Calculated properties

With BSE on r2SCAN, we obtain for SrO3 in P-421m an O K-edge linear dichroism of 4.41 Mb and a redshift of the first oxygen K-edge peak from the conduction band onset by the Bethe-Salpeter equation of 4.2 eV.
Calculations on LuBiO3 in R3c, rhombohedral with BSE on r2SCAN yield an O K-edge linear dichroism of 0.54 Mb and a redshift of the first oxygen K-edge peak from the conduction band onset by the Bethe-Salpeter equation of 0.3 eV.
Calculations on Ba(OH)2 in P21/c, monoclinic with BSE on r2SCAN yield an O K-edge linear dichroism of 1.81 Mb and a redshift of the first oxygen K-edge peak from the conduction band onset by the Bethe-Salpeter equation of 0.4 eV.
Calculations on orthorhombic CaHfO3 in Pnma with BSE on r2SCAN yield an O K-edge linear dichroism of 1.79 Mb and a redshift of the first oxygen K-edge peak from the conduction band onset by the Bethe-Salpeter equation of 0.7 eV.